crystal  space group  system  theory  remark  result
In3Al2N4As  Cm  -  PBEsol  -  density of electronic states g(E) within roughly 0.4 eV on either side of the Fermi level 0.073 states/eV per atom
orthorhombic Li1 N1 O1 Ti1  Pmmn  V$_{\mathrm{O}}^{×}$ center, vs. pure elements, 32 atoms/cell  MS-PBEl  doubtful: it includes the strain energy of another functional's geometry  formation energy E$_{f}$ 5.70 eV
monoclinic Ba2 Ca1 Ge3 La3 Sn3  C2  -  HSE03  -  calculated energy gap 0.00 eV
hexagonal Pd5 Pt1  P$\bar{6}$m2  Fe$_{\mathrm{Pd}}$ center (site 2 of 3), 1 out of 45  r2SCAN  doubtful  ΔE$_{sub}$ -1.67 eV
hexagonal Au3 Ca1 Zn3  P6$_{3}$/m  -  r2SCAN  doubtful  density of electronic states g(E) within roughly 0.4 eV on either side of the Fermi level 0.245 states/eV per atom
tetragonal Cl1 Fe1 O4 W1  P4/nmm  -  PBEsol+DMFT  not the ground state  calculated energy gap 3.18 eV
tetragonal As2 Ni2 U1 (100) surface  P4/nmm  6.2 Å thin film  PBEsol  -  mean distance to the closest neighbouring atom 2.415 angstrom; height difference between the highest and lowest nuclei in the film 4.798 angstrom; min. internuclear distance 2.262 angstrom
trigonal Au4 In3 Sb3  P3m1  V$_{\mathrm{Au}}^{×}$ center (site 1 of 4), vs. pure elements, 30 atoms/cell  HSE06  doubtful: it includes the strain energy of another functional's geometry  formation energy E$_{f}$ 0.62 eV